{"formula": "TaAlB(100)", "sg": "#63", "case": "4.9 Å film", "xc": "PBEsol", "workfunction [eV]": 4.66}
{"formula": "ZrTaCoSi₂(100)", "sg": "#119", "case": "7.5 Å film", "xc": "PBEsol", "workfunction [eV]": 4.34}
{"formula": "InGaAs₂(11-20)", "sg": "#166", "case": "5.8 Å film", "xc": "r²SCAN+SOC", "workfunction [eV]": 4.40}
{"formula": "YPt₂In(010)", "sg": "#11", "case": "8.7 Å film", "xc": "r2SCAN", "workfunction [eV]": 4.11}
{"formula": "ScGe₂Sb₃Te₈", "sg": "#8", "case": "free-standing 2D crystal, 1 layer", "xc": "SG4", "remark": "doubtful", "workfunction [eV]": 4.44}
{"formula": "ScPdIn2", "sg": "Cmcm", "case": "(001) surface, 14.5 Å film", "xc": "r2SCAN", "workfunction [eV]": 4.07}
{"formula": "Pt₄Cu₅(100)", "sg": "#139", "case": "15.8 Å film", "xc": "r2SCAN", "workfunction [eV]": 4.80}
{"formula": "Pd₄Cu₃Ga₂(10-10)", "sg": "#164", "case": "7.2 Å film", "xc": "HSE06", "workfunction [eV]": 4.36}
{"formula": "LaTa₂Fe₃(110)", "sg": "#123", "case": "6.4 Å film", "xc": "HSE06", "workfunction [eV]": 3.59}
{"formula": "Sc₃FeGa₃Sn₂(10-10)", "sg": "#189", "case": "6.0 Å film", "xc": "LDA", "workfunction [eV]": 3.96}
{"formula": "MoP (molybdenum phosphide)", "case": "(110) surface slab, about 8 Å thick", "xc": "HSE12", "workfunction [eV]": 4.44}
{"formula": "SrPt2CuGa", "sg": "I-4m2", "case": "(100) surface, 6.3 Å film", "xc": "PBEsol+SOC", "workfunction [eV]": 3.83}
{"formula": "ScAlGe", "sg": "C2/m", "case": "(100) surface, 12.3 Å film", "xc": "HSE06", "workfunction [eV]": 3.50}
{"formula": "HgTl", "case": "(110) surface slab, about 11 Å thick, with Zn for the outermost Hg", "xc": "HSE03", "workfunction [eV]": 3.75}
{"formula": "Cs₂NaTiCl₆", "case": "(110) surface slab, about 11 Å thick, with I for the outermost Cl", "xc": "PBEsol", "workfunction [eV]": 4.14}
{"formula": "TiSi", "sg": "Cmcm", "case": "(010) surface, 18.6 Å film", "xc": "HSE12s", "workfunction [eV]": 3.47}
{"formula": "Hf₃Si₂", "case": "(101) surface slab, about 8 Å thick, with Ta for the outermost Hf", "xc": "HSE06", "workfunction [eV]": 4.02}
{"formula": "LaYRhCu", "case": "(110) surface slab, about 10 Å thick", "xc": "HISS", "workfunction [eV]": 2.76}
{"formula": "CoCu₅Al(100)", "sg": "#107", "case": "3.9 Å film", "xc": "HSE06", "workfunction [eV]": 4.20}
{"formula": "Ti4C2O", "sg": "C2/m", "case": "(001) surface, 4.6 Å film", "xc": "BEEF-vdW", "workfunction [eV]": 4.77}
{"formula": "La₃Bi₂S(11-20)", "sg": "#164", "case": "8.9 Å film", "xc": "r²SCAN+SOC", "workfunction [eV]": 3.16}
{"formula": "NbW₂(10-10)", "sg": "#164", "case": "7.8 Å film", "xc": "rev-vdW-DF2", "workfunction [eV]": 4.47}
{"formula": "TiPdSi(001)", "sg": "#62", "case": "14.7 Å film", "xc": "HISS", "remark": "doubtful", "workfunction [eV]": 4.02}
{"formula": "HfPdSi₂(010)", "sg": "#26", "case": "13.9 Å film", "xc": "PBEsol", "workfunction [eV]": 3.38}
{"formula": "PdAuIn₂(110)", "sg": "#123", "case": "9.4 Å film", "xc": "HSE12", "remark": "doubtful: the k-mesh, or the interpolation on it, may be too coarse", "workfunction [eV]": 4.46}
{"formula": "PuCl3", "sg": "P63/m", "case": "(0001) surface, 8.3 Å film", "xc": "LDA+U", "remark": "doubtful", "workfunction [eV]": 6.12}
{"formula": "UIrSi₃(100)", "sg": "#107", "case": "4.1 Å film", "xc": "PBEsol+SOC", "workfunction [eV]": 4.54}
{"formula": "InSbGeTe₄", "case": "Cd_In defect in a sheet, 1 in 4", "xc": "PBEsol", "remark": "doubtful", "workfunction [eV]": 4.77}
{"formula": "Co5PdNi6", "sg": "Cmmm", "case": "(010) surface, 10.4 Å film", "xc": "PBEsol", "workfunction [eV]": 4.88}
{"formula": "Cr3NAs", "sg": "I4/mcm", "case": "(100) surface, 10.5 Å film", "xc": "r²SCAN+rVV10", "remark": "doubtful: the cells may be in different spin or electronic states, so their differences needn't come from the stated change", "workfunction [eV]": 3.24}
{"formula": "La4As2TeS", "sg": "Imma", "case": "(110) surface, 9.2 Å film", "xc": "HISS", "remark": "doubtful", "workfunction [eV]": 2.71}
{"formula": "V₃W₅(110)", "sg": "#123", "case": "6.5 Å film", "xc": "PBEsol", "workfunction [eV]": 4.92}